First-principles data

formula	space group	system	functional	remark	net spin moment of the cell [μB]	largest spin moment on one atom [μB]
cubic Sr4LiB3N6	Im-3m	neutral N monovacancy, 28-atom cell	r²SCAN+D3(BJ)-ATM	-	1	0.086
CrInS3	-	Sb at the S position (next to 1 Cr and 2 In) in a sheet, 1 in 12	PBEsol	doubtful: the moment doesn't fit the electron count, so bands are partly filled on this k-mesh	11.44	2.712